Q: What does HSEsol give for caesium lead bromide (CsPbBr3) (#59)?
A: The theoretical band-gap energy is 4.18 eV.

Q: What does HSE give for Lu10O23Se4 (#1)?
A: The theoretical band-gap energy is 5.02 eV.

Task: estimate the r²SCAN result for HfMn2Si2 (I4/mmm).
Answer: theoretical band-gap energy 0.00 eV

Q: What does r²SCAN give for Be2F5Rb (#146)?
A: The theoretical band-gap energy is 7.51 eV.

Q: What does r²SCAN give for Cl2EuF2Sr (#99)?
A: The theoretical band-gap energy is 1.28 eV.

Q: What does HSE give for BaMg5Sb4 (#164)?
A: The theoretical band-gap energy is 0.82 eV.

Q: What does HSE give for GaBAs2 (I-42d)?
A: The theoretical band-gap energy is 1.48 eV.

Q: What does HSE give for tricalcium tellurate (Ca3TeO6) (#148)?
A: The theoretical band-gap energy is 4.96 eV.